Calculated properties

With r2SCAN meta-GGA, we obtain for GeHf3O8 (P-43m, cubic) a powder d_eff of 2.35 pm/V, a maximum second-order NLO coefficient d for co-polarized fundamental and SH waves of 3.21 pm/V, an index of refraction of 2.14 and a Miller's delta of 0.051 pm/V.
Calculations on PSbSr2Zn (Cmc21, orthorhombic) with r2SCAN meta-GGA yield a powder d_eff of 12.8 pm/V, a maximum second-order NLO coefficient d for co-polarized fundamental and SH waves of 19.6 pm/V and a Miller's delta of 0.028 pm/V.
With r2SCAN meta-GGA, we obtain for F13InSb4 (I-4, tetragonal) a powder d_eff of 0.11 pm/V, a maximum second-order NLO coefficient d for co-polarized fundamental and SH waves of 0.15 pm/V and a Miller's delta of 0.017 pm/V.
Calculations on CaY2ZrO6 (R3) with r2SCAN meta-GGA yield a powder d_eff of 0.75 pm/V, a maximum second-order NLO coefficient d for co-polarized fundamental and SH waves of 1.11 pm/V and a Miller's delta of 0.032 pm/V.